Calculated properties

Task: estimate the PBE result for Sr2HfTiO6 [Amm2, #38].
Answer: average volume per atom 13.4 Å3/atom